Simulation summary

We ran hybrid DFT (HSE06) on YAg$_{2}$Zn$_{2}$ (I4/mmm, tetragonal) and found that its lowest ω$_{opt}$(Γ) (< 0 if imaginary) is 89.08 cm⁻¹.